First-principles data

Within r²SCAN, Ag2 Ge1 Mg1 S4 in Pc, monoclinic is found to have a net spin moment of 0.0 Bohr magnetons per atom.
Within r²SCAN, Ca3 Sn1 Te4 in R-3m, rhombohedral is found to have a net spin moment of 0.0 Bohr magnetons per atom.
titanyl sulfate in Pna21, orthorhombic was studied in r²SCAN, where its net spin moment equals 0.0 Bohr magnetons per atom.
Os1 Te2 Th3 in Pnma, orthorhombic was studied in HSE, where its net spin moment equals 0.0 Bohr magnetons per atom.
zinc azide in C2, monoclinic was studied in r2SCAN+rVV10, where its net spin moment equals 0.0 Bohr magnetons per atom.
Ruddlesden-Popper Ba2ZrO4 was studied in r2SCAN0, where its net spin moment equals 0.0 Bohr magnetons per atom.
S1 Te1 Zn2 in Cm, monoclinic was studied in HSEsol, where its net spin moment equals 0.0 Bohr magnetons per atom.
Bi3 Ga1 S6 in Cmc21, orthorhombic was studied in HSE, where its net spin moment equals 0.0 Bohr magnetons per atom.